Calculated properties

quartz-type GeO2, oxygen-site fluorine complexed with oxygen-site fluorine, charge -1, spin 1/2, about C1 symmetry, nucleus: Ge with 2 O at 1.82 Å, 1 F at 1.83 Å and 1 Ge at 2.67 Å, with the most spin / PBEsol on HSE06 geometries (remark: this charge is never the stable one; the isotropic part lacks core polarization) / isotropic component of the germanium-73 hyperfine tensor: -581 MHz / ⁷³Ge anisotropic hf coupling A_aniso (A∥ = A_iso + 2A_aniso): -7.30 MHz